Computed values

According to r2SCAN, Mo3Rh4 (Cmcm) has an E_f of -0.2 eV atom⁻¹.
At the r2SCAN level, K2InBi(110) surface (Pbcm) (remark: on (110), with the saddle 0.20 eV below the gas) shows a r2SCAN activation energy for H2O dissociation from the gas phase of 0.00 eV.
At the HSE06 level, Zn2Sn2As3P (C2) shows a computed electronic band gap of 0.9 eV.
According to r²SCAN+rVV10, the (10-11) surface of MgZr2 (R-3m) has a WF of 3.8 eV.
At the r2SCAN level, Sr2Au6Ga3 (R-3c) shows a volume of 21 Å³ per atom.
At the r2SCAN level, Ta2Au(100) surface (P42/mnm) shows a surface energy γ of 2.5 J m-2.
At the r2SCAN level, BaGe3 (P63/mmc) shows an E_f of -0.4 eV atom⁻¹.
According to r2SCAN, Ca4Ti4O11 (P1) has a volume of 12 Å³ per atom.
At the G0W0 with spin-orbit coupling level, HgGa4As4S (R3m) shows a computed electronic band gap of 1.0 eV.
According to r2SCAN, W2Al3Ge(100) surface (C2) has a surface energy γ of 2.0 J m-2.
At the r2SCAN level, ZrNiGe(101) surface (Pnma) (nonmagnetic calculation) shows a surface energy γ of 1.9 J m-2.
According to r²SCAN+U, Ca2VO4 (I4/mmm) (remark: the magnetic order is undecided) has a maximum local moment m_max of 0.75 Bohr magnetons and a volume magnetization μ0M of 0.00 T.